At the PBEsol level, cubic Cu₂MgO₄ in Fd-3m, #227 (compare: mixture) shows a PBEsol equilibrium volume of 10.25 A^3/atom, a formation energy calculated with the PBEsol functional of -1.048 eV/atom and a highest PBEsol on-site magnetic moment of 0.93 Bohr magnetons.